First-principles data

reconstructed fluorinated β-Ga2O3(010) with terminal and bridging F after adsorption of 5.8 HF/nm² (periodic surface cell, 1.37 nm² in area) was studied in r2SCAN+rVV10 (remark: a rebuilt layer, which a real surface needn't reach; from a provisional projection), where its mean ICOHP of the intact back bonds to F before the modification (lifted surface Ga bonded to 2 F of the added atoms) equals -4.04 eV and its mean ICOHP of the intact back bonds to F after the modification (lifted surface Ga bonded to 2 F of the added atoms) equals -4.39 eV. a single adsorbed niobium atom on bare (0001)-oriented theta-TaN terminated by its tantalum plane was studied in rev-vdW-DF2, where its nearest Ta neighbor distance at the minimum-energy binding site equals 2.68 Å, its height above the topmost atom of the clean surface at the most stable adsorption site equals 2.02 Å, its Bader charge at the lowest-energy site equals -0.04 e and its magnitude of the adatom's Hirshfeld magnetic moment (spin only) at the lowest-energy site equals 0.86 Bohr magnetons. The reaction BCl3 → BCl2* + Cl* (opening one of the surface's Si-O bonds) on dried amorphous SiO2, with strained, exposed Si and 1.4 free OH per nm² (1.45 nm² cell) was studied in HSE06-D3(BJ)//r2SCAN+rVV10 (remark: not checked against measurements; one patch of a glass that a learned potential made; the slab has a lower form), where its energy change of reaction from isolated reactants to adsorbed products equals -1.85 eV. Within harmonic transition-state theory on optB88-vdW//rev-vdW-DF2, chlorine transfer from adsorbed Al(CH3CH(CH2)CH3)Cl to the Al/Co-terminated CoAl(110) surface leaving adsorbed Al(CH3CH(CH2)CH3) (remark: the same calculation in rev-vdW-DF2 missed its lab check on barriers) is found to have a 200 °C forward rate constant, log10(k/s⁻¹) of 10.2, a 300 °C forward rate constant, log10(k/s⁻¹) of 10.6, a 400 °C forward rate constant, log10(k/s⁻¹) of 10.9 and a log10 of the backward rate constant in site⁻¹ s⁻¹ at 300 °C and unit coverages of 9.5. Within ωB97M-V//ωB97X-D3(BJ), the gas-phase electron-impact dissociative ionization e + SeOF4 → SeF4⁺ + O + 2e (remark: not checked against measurements) is found to have a minimum energy thermochemically required for the reaction at 0 K of 14.13 eV. the gas-phase dissociation nBuSH → nPr + CH2SH (parent molecule: 1-butanethiol) was studied in CCSD(T)//ωB97X-D3(BJ) (remark: not checked against measurements), where its bond dissociation energy (BDE) at 0 K equals 3.51 eV. An H atom (neighbours Ga at 1.60 Å (which has 3 O), Zn at 1.85 Å (4 O), Zn at 2.20 Å (2 O); nearest O at 2.67 and 2.68 Å) at an O vacancy holding one H (charge -1; as H on metal; the missing O was bonded to 1 Ga and 2 Zn; nearest metals Zn at 1.9 Å, Ga at 2.0 Å, Zn at 2.1 Å, Ga at 2.6 Å and Zn at 2.9 Å) in InGaZnO4 (amorphous) was studied in r2SCAN (remark: such values missed their lab check, which had only other elements; a learned potential made the glass; metals trap two of the electrons, and in HSE06 such forms are almost never as stable as charge +1; includes a lasting rearrangement of the glass), where its nuclear quadrupole coupling constant C_Q of ²H equals 0.073 MHz and its quadrupole asymmetry parameter η equals 0.29. Within r2SCAN+rVV10 on rescaled r2SCAN geometries, interstitial O in Ru in P63/mmc (under 1 bar each of H2O and H2, if no compound forms) (remark: the same calculation in r2SCAN missed its lab check on heats of solution) is found to have a log10 of the oxygen solubility (atoms per host atom) at 100 °C of -48.8, a log10 of the oxygen solubility (atoms per host atom) at 400 °C of -28.0 and a log10 of the oxygen solubility (atoms per host atom) at 800 °C of -18.3.